Simulation summary

According to TASK on r²SCAN geometries, S-substituted 4H-SiC (P63mc, dopant concentration 7.6×10²⁰ cm⁻³, 1.56% of Si positions) (neutral periodic dopants at a hexagonal site (4 C neighbours), undoped r2SCAN lattice, m site symmetry, no spin-orbit) (remark: not checked against measurements; another form is close in energy, and other methods may prefer it) has a calculated mean energy of the impurity band in the gap (above the valence band edge) of 1.20 eV, a calculated bottom of the impurity band in the gap (above the valence band edge) of 1.08 eV, a calculated top of the impurity band in the gap (above the valence band edge) of 1.29 eV, a filling of the impurity band in the gap of 100 %, a share on S of the impurity band in the gap of 24 % and a share on S's neighbors of the impurity band in the gap of 39 %. At the HSE06 level, monoclinic HfO2 (P21/c) alloyed with Ba and W at 3.12% and 3.12% of the metal sites, respectively (no applied stress, one SQS realization with cell contents Hf30BaWO64) (remark: not checked against measurements) shows a mean optical permittivity of 4.32. At the rev-vdW-DF2 level, near-surface diffusion of F deeper into Si/Ti-terminated Ti5Si3(0001) (θ_F = 2.1 atoms/nm², lowest surface minimum → lowest subsurface minimum ≤ 2.15 Å deep) (remark: not checked against measurements; not fully relaxed) shows an overall barrier (without zero-point energy) of 1.93 eV, a zero-point correction to the barrier of 0 eV and a rate prefactor (300 °C) of 4e+12 s⁻¹. According to HISS, the aluminum–hydrogen complex (Al_Si–H_i) in α-quartz SiO2 (net spin moment: 0 μB for charge 0, 1 μB for charge -1) (remark: one charge is never the lowest (negative U); one vibration describes it poorly; such values missed their lab check) has a Huang Rhys factor (charge 0, from the geometry of charge -1) of 61, an effective phonon energy (charge 0, along the 0/-1 configuration coordinate) of 103 meV and an effective phonon energy (charge -1, along the 0/-1 configuration coordinate) of 36 meV. At the HSE06 level, a vacancy of Si in ZrSiO4 in I41/amd (net spin 1 μB at charge -1 and 0 μB at charge -2, in a metastable form at charge -1) (remark: one charge is never the lowest (negative U)) shows a mass-weighted displacement ΔQ between the charge states (-1/-2) of 4.19 amu^½ Å and a largest displacement of an atom between the charge states (-1/-2) of 0.36 Å. According to DD-PBE0 on HSE06 geometries, the beryllium–tin complex (Be_Ga–Sn_Ga) in β-Ga2O3 (charge +1, spin 1/2, on the Ga site with 4 O at a mean 1.84 Å and the Ga site with 6 O at a mean 2.00 Å, about Cs symmetry, nucleus: O with 1 Be at 1.59 Å and 2 Ga at 1.83 to 1.94 Å, 2.68 Å from the atom with the most spin, mean of 2 alike) has an isotropic ¹⁷O hyperfine coupling a of -3.16 MHz, an axial ¹⁷O hyperfine coupling b (A∥ = a + 2b) of -4.06 MHz, a quadrupole coupling eQVzz/h of ¹⁷O of 5.54 MHz and a net spin on the atom (in its Voronoi cell) of 0.021 electrons. At the harmonic transition-state theory on RPBE//rev-vdW-DF2 level, the elementary step Mo((CH3)3CN)2(N(CH3)2)2(ads) → Mo((CH3)3CN)(N(CH3)2)2(ads) + (CH3)3CN(ads) on CH3-precovered Mo(321) (5.4 CH3 nm⁻²) (A = 1.67 nm²) (remark: the barrier may be far too high, as the path may not begin at the reactant's lowest pose; the layer rearranges into a higher form than its reference, and a lower one may exist; the search may have missed a lower arrangement of the layer; no saddle was found on the path; may be too fast, as any rise to the separated fragments isn't counted) shows a log10 of the reaction probability per collision from the gas (300 °C, if the layer doesn't block it) of -56.2. According to DD-r²SCAN + one-dimensional multiphonon theory with HSE06 coupling, Bi on Si's site next to Te on Si's site in diamond cubic Si in Fd-3m (net spin 1 μB at charge +2 and 0 μB at charge +1) (remark: one charge is never the lowest (negative U); it has rearranged away from the named sites; the pair isn't bound at some charges; such values missed their lab check badly, and real capture can be far faster) has a direct multiphonon capture cross-section at 300 K (hole capture at charge +1) of 2.3e-17 cm².